| compound | system | method | remark | As 4p share of the extra electron's orbital in the fragmented anion [%] | O 2p share of the extra electron's orbital in the fragmented anion [%] | H 1s share of the extra electron's orbital in the fragmented anion [%] | root-mean-square radius of the extra electron's orbital in the fragmented anion [Å] |
|---|---|---|---|---|---|---|---|
| gaseous AsMe2(OSiMe3) | name: dimethyl(trimethylsiloxy)arsine | ωB97M-V//ωB97X-D3(BJ) | the ion is at best metastable | 74 | 16 | 5 | 2.0 |